2H-tantalum(IV) selenide (space group P63/mmc, #194), substitutional La impurity at the Ta site (La_Ta), 1 of 8 replaced; rVV10; substitution energy -0.07 eV
Y2Ir3PtSi4 (space group C222), As substituting for Si (site 3 of 3), 1 in 12; SevenNet-l3i5 (machine-learned potential); substitution energy 0.74 eV
4Hb-tantalum disulphide (space group P63/mmc, #194), substitutional Li impurity at the Ta site (Li_Ta) (site 2 of 2), 1 of 12 replaced; r2SCAN+D3(BJ); substitution energy 2.64 eV
Pt3SSe3Te2 (space group Cm, #8), substitutional Br impurity at the Te site (Br_Te) (site 2 of 2), 1 of 12 replaced; rev-vdW-DF2 (remark: doubtful: it includes the strain energy of another functional's geometry); substitution energy 0.11 eV
ZrNb2Al intermetallic (space group P4/mmm, #123), substitutional In impurity at the Al site (In_Al), 1 of 8 replaced; PBEsol; substitution energy 0.39 eV
Nb2O5 (niobia) (space group P-1, #2), substitutional Ga impurity at the Nb site (Ga_Nb), 1 of 8 replaced; SevenNet-0 (machine-learned potential); substitution energy 6.47 eV
FePtPd2Ni4 intermetallic (space group Pmmm, #47), substitutional Au impurity at the Ni site (Au_Ni) (next to 4 Ni, 4 Pd and 4 Pt), 1 of 16 replaced; r2SCAN; substitution energy 0.32 eV
strontium nickel zinc fluoride SrNi2ZnF8 (space group Cmmm, #65), substitutional O impurity at the F site (O_F) (next to 2 Ni and 1 Zn), 1 of 32 replaced; r2SCAN; substitution energy 2.79 eV
SrCuGa2Al (space group I-4m2), Ni substituting for Cu, 1 in 5; HSE06 (remark: doubtful: it includes the strain energy of another functional's geometry); substitution energy -0.02 eV
Ti3ZnAl intermetallic (space group C2/c, #15), substitutional Hg impurity at the Al site (Hg_Al), 1 of 6 replaced; HSE06; substitution energy 0.49 eV
Al2BInN4 (space group P-42m, #111), substitutional Sc impurity at the In site (Sc_In), 1 of 8 replaced; MACE-MPA-0 (machine-learned potential); substitution energy -3.08 eV
Al4As5Ga2Sb (space group Cm, #8), substitutional Ge impurity at the As site (Ge_As) (site 2 of 5), 1 of 15 replaced; HSE06 (remark: doubtful: it includes the strain energy of another functional's geometry); substitution energy 2.04 eV